Compound; Symmetry; Method; Result
RbUCl5; C2/c; hybrid DFT (HSE06); calculated energy band gap 3.38 eV
rhombohedral Sb; R-3m; r2SCAN+rVV10; "interband contribution to ε2 at 3 eV 12; interband contribution to ε2 at 5 eV 4.8"
Ca5O4(OH)2; P-3m1; hybrid DFT (HSE06); "calculated Eg (direct) 5.76 eV; calculated band gap with SOC 5.63 eV"
Li3VO4·8H2O; P1; r2SCAN+rVV10; "B/G ratio 3.07; compressional wave velocity 6.01 km/s; transverse acoustic velocity 2.86 km/s; Debye velocity 3.22 km/s; Debye temperature θD 469 K; minimum lattice thermal conductivity 1.6 W/m·K"
TlPdSe; C2/m; r2SCAN+rVV10; "thallium 6s density of states at the Fermi energy per eV per thallium atom 0.058; thallium 6p density of states at the Fermi energy per eV per thallium atom 0.13; palladium 4d density of states at the Fermi energy per eV per palladium atom 0.075; selenium 4p density of states at the Fermi energy per eV per selenium atom 0.067"
Li3Tb2ErSe6; C2/m; DFT (r2SCAN); "effective hole mass along the ab-plane normal 0.35 mₑ; hole effective mass along the a axis 1.9 mₑ; b-axis hole effective mass 1.9 mₑ"
MgRh2Zn; Fm-3m; DFT (r2SCAN); "L* 74; CIELAB a* 3; CIELAB b* -4; chroma (C*ab) 4"
La2IrSn2; C2/m; DFT (r2SCAN); ρλ along the worst axis 70.7 ×10⁻¹⁶ Ω m²
RbMgVO4; F-43m; r2SCAN shifted to the HSE06 gap; "long-wavelength refractive index 1.63; ε∞ 2.65; real refractive index (589 nm) 1.66; Abbe number 29; direct optical absorption onset E_onset at 1 μm⁻¹ 5.52 eV; calculated excess of the optical onset over the energy gap 0.23 eV"
NaCaPuCl6; P-31c; r2SCAN+U; "avg. Bader vol. (Na) 10.2 Å³; avg. Bader vol. (Ca) 13.2 Å³; avg. Bader vol. (Pu) 20.5 Å³; avg. Bader vol. (Cl) 35.5 Å³"
Ba2MgAu3; Fmmm; DFT (r2SCAN); mean atomic volume 29.5 Å^3/atom
Tl2CrI6; Fm-3m; r2SCAN+U+rVV10; magnetic moment 0.00 μB per atom